DFT results

Compound & System & Functional & Remark & Ground-state-site segregation energy from an interstitial site in bulk TaN (negative if energetically favourable) [eV] \\
\hline
interstitial O at the Σ7 (21-30) twin boundary in WC-type TaN & one solute atom per 0.90 nm² & RPBE & not checked against measurements & -3.63 \\